DFT results

According to DFT-r2SCAN, Hf4FeNi in P4/mmm has a lowest optical phonon at the zone centre (negative if imaginary) of 47.04 cm⁻¹.
According to DFT-HSE06, MgMoN2 in P63/mmc (+1.6% uniaxial strain along [11-20]) has a calculated smallest direct gap of 2.255 eV.